Computed values

crystal & symmetry & system & functional & remark & result \\
\hline
Li$_{4}$MoCrO$_{8}$ & Amm2 & -2.4% uniaxial deformation along [010], cell otherwise fixed & DFT (PBEsol) & - & hole eff. mass (directional harmonic avg.) 1.858 m₀; strain energy 2.319 meV atom⁻¹; longitudinal stress in uniaxial tension (+) or compression (−) -2.330 GPa \\
Pb$_{2}$ZrHfO$_{6}$ & P4/mmm & fixed Pb$_{2}$ZrTiO$_{6}$ cell & DFT (PBEsol) & - & hole eff. mass (directional harmonic avg.) 0.417 m₀ \\
Cd$_{2}$ScAl$_{3}$O$_{8}$ & R$\bar{3}$m & - & DFT (PBEsol) & - & hole eff. mass (directional harmonic avg.) 1.169 m₀ \\
Ga3TeSeS & - & sheet & GLLB-SC & - & hole eff. mass (directional harmonic avg.) 0.363 m₀ \\
Zr$_{2}$Sn$_{2}$S$_{7}$Se & P3m1 & - & DFT (PBE) & - & hole eff. mass (directional harmonic avg.) 0.276 m₀ \\
Mg$_{3}$CdO$_{4}$ & Pm$\bar{3}$m & ε$_{biax}$ = -1% in the (001) plane & BLYP & doubtful & hole eff. mass (directional harmonic avg.) 0.680 m₀ \\
MgZn$_{4}$Se$_{3}$Te$_{2}$ & R3m & - & DFT (PBEsol) & - & hole eff. mass (directional harmonic avg.) 0.235 m₀ \\
high-temperature tetragonal niobium oxyphosphate & - & - & r2SCAN meta-GGA & doubtful & hole eff. mass (directional harmonic avg.) 2.008 m₀ \\